{"formula": "monoclinic Ga₄PAs₂Sb", "sg": "Pm, no. 6", "case": "neutral vacant Ga site (next to 3 As and 1 Sb), 32-site supercell, all Δμ = 0 relative to the elemental phases", "xc": "DFT (LDA)", "remark": "doubtful: it includes the strain energy of another functional's geometry", "energy of formation [eV]": 2.46}
{"formula": "tetragonal Sc₄ZrNi₅", "sg": "P4/mmm, no. 123", "case": "(101) face, film 12.2 angstroms in thickness", "xc": "DFT-HSE06", "remark": "doubtful: it includes the strain energy of another functional's geometry", "surface energy [J m⁻²]": 1.80}
{"formula": "hexagonal La₃NiSn", "sg": "P6₃/mmc, no. 194", "case": "(101̄0) face, film 19.2 angstroms in thickness", "xc": "v2-sregTM", "electronic density of states near the Fermi level (within about 0.2 eV) [states/eV per atom]": 1.103}
{"formula": "hexagonal CaZnSn", "sg": "P6₃mc, no. 186", "case": "Sn-site In, substituted fraction x = 1/8", "xc": "DFT-PBEsol", "electronic density of states near the Fermi level (within about 0.4 eV) [states/eV per atom]": 0.176}
{"formula": "WRu2Al", "sg": "P4/mmm", "case": "(110) surface, 8.4 Å film", "xc": "vdW-DF2", "work function [eV]": 4.68}
{"formula": "MgTiZn₂", "case": "(110) surface slab, thickness ≈ 9 Å", "xc": "DFT (LDA)", "electronic density of states near the Fermi level (within about 0.2 eV) [states/eV per atom]": 0.811}
{"formula": "barite (barium sulfate)", "case": "neutral vacant S site, 48-atom host supercell", "xc": "OFR2", "net spin magnetisation per cell [μB]": 6, "largest atomic spin magnetic moment [μB]": 1.340}
{"formula": "tetragonal CrRh₆Sn", "sg": "P4/mmm, no. 123", "xc": "DFT-PBEsol", "electronic density of states near the Fermi level (within about 0.4 eV) [states/eV per atom]": 0.864, "spin polarization around the Fermi energy [%]": 12.48, "largest atomic spin magnetic moment [μB]": 0.955}
{"formula": "Mn5Si3-type pentatitanium trisilicide", "case": "Ti-site Ni (15-fold site), substituted fraction x = 1/20", "xc": "DFT-r2SCAN", "electronic density of states near the Fermi level (within about 0.4 eV) [states/eV per atom]": 0.683}
{"formula": "δ-titanium nitride", "case": "Ti-site Cr, substituted fraction x = 1/16", "xc": "r2SCAN+rVV10", "substitution energy [eV]": 2.54}
{"formula": "hashemite (barium chromate)", "case": "(100) face, film 13.5 angstroms in thickness", "xc": "DFT-r2SCAN", "calculated VBM–CBM gap [eV]": 2.80, "measured": "bulk BaCrO4 (Pnma): band gap = 2.6 eV"}
{"formula": "monoclinic ordered Ga₀.₅Al₀.₅As", "sg": "Pm, no. 6", "case": "neutral vacant As site (site 6 of 6), 48-site supercell, all Δμ = 0 relative to the elemental phases", "xc": "DFT (LDA)", "remark": "doubtful: it includes the strain energy of another functional's geometry", "energy of formation [eV]": 3.73}
{"formula": "tetragonal Ti₂Ir₆B", "sg": "P4/mmm, no. 123", "case": "neutral vacant Ir site (13-fold site), 36-atom host supercell", "xc": "HSE03", "electronic density of states near the Fermi level (within about 0.4 eV) [states/eV per atom]": 0.318}
{"formula": "rorisite (CaFCl)", "sg": "P4/nmm, no. 129", "case": "neutral vacant Ca site, +1.2% biaxial (001) strain, 24-atom supercell, elemental reference states", "xc": "r2SCAN+rVV10", "energy of formation [eV]": 11.81}
{"formula": "orthorhombic Zr₂TiRh₃", "sg": "Immm, no. 71", "xc": "DFT-r2SCAN", "length of lattice vector a [angstrom]": 3.178, "b [angstrom]": 4.341, "c lattice constant [angstrom]": 14.77, "ρ_calc [g/cm^3]": 8.788, "nearest-neighbor distance averaged over all atoms [angstrom]": 2.656, "shortest nearest-neighbor distance [angstrom]": 2.590}
{"formula": "monoclinic InAl₂GaAs₂Sb₂", "sg": "Cm, no. 8", "xc": "DFT-r2SCAN", "B0 [GPa]": 59}
{"formula": "K2LiAgSe2", "sg": "P-4m2", "xc": "vdW-DF2", "B0 [GPa]": 26}
{"formula": "monoclinic InAlSe₃", "sg": "Cc, no. 9", "xc": "PET-OMat-S (machine-learned potential)", "B0 [GPa]": 22}
{"formula": "Al5P4Sb", "sg": "I-4", "case": "neutral P interstitial, 40-atom cell, from the pure elements", "xc": "DFT-r2SCAN", "energy of formation [eV]": 3.12}
{"formula": "rhombohedral Ga₄BAs₄Sb", "sg": "R3m, no. 160", "case": "(112̄0) face, film 7.9 angstroms in thickness", "xc": "DFT-HSE06", "remark": "doubtful: it includes the strain energy of another functional's geometry", "surface energy [J m⁻²]": 0.41}
{"formula": "RuAl2", "sg": "I4/mmm", "case": "Hg substituting for Al, 1 in 18", "xc": "MACE-MPA-0+D3(BJ) (machine-learned potential)", "substitution energy [eV]": 2.34}
{"formula": "tetragonal CrAl₂", "sg": "I4₁/amd, no. 141", "case": "(001) face, film 5.8 angstroms in thickness", "xc": "DFT (LDA)", "electronic density of states near the Fermi level (within about 0.2 eV) [states/eV per atom]": 0.673, "spin polarization around the Fermi energy [%]": -16.20, "largest atomic spin magnetic moment [μB]": 3.352}
{"formula": "monoclinic Y₄SbBi₃", "sg": "P2/c, no. 13", "xc": "MACE-MPA-0 (machine-learned potential)", "B0 [GPa]": 53}
{"formula": "tetragonal La₂Ni₄InGa₃", "sg": "P4̄m2, no. 115", "case": "neutral antisite Ga on the Ni sublattice (site 2 of 3), 30-atom host supercell", "xc": "DFT-PBEsol", "electronic density of states near the Fermi level (within about 0.4 eV) [states/eV per atom]": 0.725}
{"formula": "Sc2I3", "sg": "C2/m", "xc": "PET-OMat-S+D3(BJ) (machine-learned potential)", "VRH shear modulus G [GPa]": 12.39, "polycrystalline Young's modulus (Hill) [GPa]": 30.41, "Poisson's ratio νH in the Hill approximation": 0.227}
{"formula": "trigonal copper germanium selenide", "sg": "P31m, no. 157", "case": "neutral vacant Cu site (site 2 of 2), 36-atom host supercell", "xc": "DFT-r2SCAN", "electronic density of states near the Fermi level (within about 0.4 eV) [states/eV per atom]": 0.407}
{"formula": "tetragonal YNiAl₅", "sg": "P4/mmm, no. 123", "xc": "optB88-vdW", "electronic density of states near the Fermi level (within about 0.4 eV) [states/eV per atom]": 0.332}
{"formula": "monoclinic Ba₄Ca₂SnGeTe₈", "sg": "C2/m, no. 12", "xc": "mBEEF", "remark": "doubtful: it includes the strain energy of another functional's geometry", "enthalpy of formation [eV/atom]": -1.44}
{"formula": "monoclinic RbK₃Cu₂As₂", "sg": "Pm, no. 6", "case": "neutral vacant Rb site, 32-atom host supercell", "xc": "DFT-r2SCAN", "remark": "doubtful: the moment doesn't fit the electron count, so bands are partly filled on this k-mesh", "calculated maximum bandgap in the neighbourhood of the Fermi energy [eV]": 1.279, "calculated energy gap between occupied and unoccupied states [eV]": 0.000}
{"formula": "monoclinic Hf₃CuGa₃", "sg": "C2/m, no. 12", "case": "Hf-site Ta (9-fold site), dopant: Ta, 16.7%", "xc": "DFT-PBEsol", "electronic density of states near the Fermi level (within about 0.4 eV) [states/eV per atom]": 0.548}
{"formula": "hexagonal NbRu₃", "sg": "P6₃/mmc, no. 194", "case": "(0001) face, film 6.5 angstroms in thickness", "xc": "DFT-HSE06", "calculated VBM–CBM gap [eV]": 0.00, "measured": "bulk NbRu3 (phase not stated): band gap = 0 eV (a metal, no gap)"}
{"formula": "trigonal W₂Al", "sg": "P3̄m1, no. 164", "xc": "EAM (force field)", "VRH shear modulus G [GPa]": 73.44, "polycrystalline Young's modulus (Hill) [GPa]": 197.0, "elastic stiffness constant C11 [GPa]": 317.0, "elastic stiffness constant C12 [GPa]": 155.8, "elastic stiffness constant C13 [GPa]": 141.8, "elastic stiffness constant C33 [GPa]": 349.5}